1. α-cristobalite SiO2(101) with 4.9 Q³ silanols/nm², surface O atom (bonded to H and Si, and to Y of the adsorbate; donating an H bond to O; 0.1 Å below the adsorbate-free surface's top heavy atom) beside the adsorbed product of the step O-Y(C5H5)2* + O3 → O-Y(C5H5)(C5H5O3)* (earlier: YCp3 binds at O-H and loses Cp as CpH), coverage 0.61 per nm²: r2SCAN+rVV10 (remark: the product may have lower forms) interatomic distance between bonded O and H atoms 0.98 Å, interatomic distance between bonded O and Si atoms 1.67 Å, r(O_surf–Y_ads) 2.45 Å, H···O hydrogen-bond length (as donor) 2.14 Å
2. hydroxylated monoclinic HfO2(-111), with 2.3 terminal OH, 2.3 bridging OH and 2.3 H2O per nm², surface O atom (bonded to H and Hf, and to Zn of the adsorbate; 0.2 Å below the adsorbate-free surface's top heavy atom) beside the adsorbed product of the step O-H* + ZnEt2 → O-ZnEt* + C2H6, coverage 0.76 per nm²: r2SCAN+rVV10 (remark: the product may have lower forms) interatomic distance between bonded O and H atoms 0.96 Å, interatomic distance between bonded O and Hf atoms 2.13 Å, r(O_surf–Zn_ads) 1.97 Å
3. hydroxylated α-Al2O3(0001), with 15.3 bridging OH per nm², surface O atom (bonded to H and Al, and to Ta of the adsorbate; donating 2 H bonds to O; 0.3 Å above the adsorbate-free surface's top heavy atom) beside intact adsorbed Ta(OEt)5, coverage 0.73 per nm²: r2SCAN+rVV10 interatomic distance between bonded O and H atoms 0.99 Å, interatomic distance between bonded O and Al atoms 1.91 Å, r(O_surf–Ta_ads) 2.18 Å, H···O length of the shortest donated hydrogen bond 1.91 Å